Sr2Ge2Se5 (P21/c), Sb on Se's site, site 4e at 0.1 0.09 0.94, in the growth that favours it most; r²SCAN+rVV10 with HSE06 band edges; ΔHf (EF = E_VBM + Eg/2): 1.29 eV